Calculated properties

According to r2SCAN-D4//ωB97X-D3(BJ), dissociative electron attachment to gas-phase GeS yielding S⁻ and Ge (remark: not checked against measurements; an atom's spin-orbit lowering may be too small) has a thermochemical threshold energy at 0 K of 3.57 eV.
At the CCSD(T)//PBE0-D3(BJ) level, the gas-phase reaction MeCpH → cyclo[C(CH2)CH2CHCHCH] + H (MeCpH: 1-methylcyclopentadiene) (remark: not checked against measurements) shows a reaction enthalpy at 298 K of 343.8 kJ/mol.
According to r2SCAN+rVV10, (N,N'-diisopropylacetamidinato)copper dimer adsorbed on α-cristobalite SiO2(101) with 4.9 single silanols per nm² (coverage 0.61 per nm², intact) has a net Bader charge on the adsorbate of 0.14 e and a vacuum level shift on adsorption of -0.65 eV.
At the PBEsol on r2SCAN+rVV10 geometries level, a substrate-free film of 5 cation planes cleaved parallel to (111) from a rhombohedral HfO₂ crystal (R3) (indexed on a 5.1 × 5.1 × 5.1 Å cell, at -1.5% biaxial strain, bare, faces named by its polarization as cut) (remark: not checked against measurements) shows an energy of the equally strained crystal that it was cut from relative to the bulk monoclinic (P21/c) phase without strain of 209.0 meV per cation.